Calculated properties

cubic ZnNi6La12(110) surface (Im-3) (spin-restricted) was studied in r2SCAN, where its surface energy σ equals 0.8 J/m^2.

The (111) surface of half-Heusler TiPtSn (F-43m) was studied in r2SCAN, where its surface energy σ equals 1.6 J/m^2.

The (110) surface of Cd2Sn2As3N (C2) was studied in r2SCAN, where its surface energy σ equals 0.6 J/m^2.

Within r²SCAN+rVV10, tetragonal Ga2Ni(114) surface (I4/mmm) (spin-restricted) is found to have a surface energy σ of 1.6 J/m^2.

The (10-13) surface of Nb4Fe3 (P6/mmm) was studied in r2SCAN, where its surface energy σ equals 2.6 J/m^2.

orthorhombic Bi2O2S(031) surface (Pnnm) was studied in r2SCAN, where its surface energy σ equals 0.5 J/m^2.

Within r2SCAN, tetragonal Ga2CaGeN4(103) surface (I-42m) is found to have a surface energy σ of 1.7 J/m^2.

cubic Ga6Pt7Sc4(111) surface (Im-3m) was studied in r2SCAN, where its surface energy σ equals 1.6 J/m^2.

Within r2SCAN, the (10-1) surface of Ca5P8 (C2/m) is found to have a surface energy σ of 0.7 J/m^2.

Within r2SCAN, cubic Fe4MnTi(311) surface (F-43m) is found to have a surface energy σ of 2.3 J/m^2.

cubic Ir2LiSi(110) surface (Fm-3m) was studied in r2SCAN, where its surface energy σ equals 2.2 J/m^2.

Within r²SCAN+rVV10, tetragonal CaLi2SiO4(101) surface (I-42m) is found to have a surface energy σ of 1.3 J/m^2.

hexagonal CuY3SiS7(10-11) surface (P6_3) was studied in r2SCAN, where its surface energy σ equals 0.7 J/m^2.

tetragonal BeHg3Se4(110) surface (I-42m) was studied in r²SCAN+rVV10, where its surface energy σ equals 0.4 J/m^2.

Within r2SCAN, tetragonal La2BaS4(100) surface (I-42d) (same facet, different termination) (remark: perhaps lowered by a distortion) is found to have a surface energy σ of 0.7 J/m^2.

tetragonal Th3Cr2N6(001) surface (I4/mmm) was studied in r2SCAN, where its surface energy σ equals 1.7 J/m^2.